Crystal; Symmetry; System; Theory; Near-Fermi-level density of states (DOS, window half-width ≈ 0.4 eV) [states/eV per atom]
Cu3AgSr2P4; P-4m2; neutral Cu-site vacancy (5-fold site), calculated in a cell of 30 atoms; PBEsol; 0.369